First-principles data

La-site Cr (Cr_La) in hexagonal La2O3 (charge +1, spin 1, about C3v symmetry, nucleus: La with 7 O at 2.36 to 2.67 Å, 3.98 Å from the atom with the most spin, mean of 6 alike) was studied in r²SCAN on HSE06 geometries (remark: hardly checked against measurements for such a metal; the isotropic part lacks core polarization), where its isotropic hyperfine constant a_iso of ¹³⁹La equals -1.33 MHz and its anisotropic ¹³⁹La hyperfine coupling constant b (A∥ = a + 2b) equals -0.35 MHz.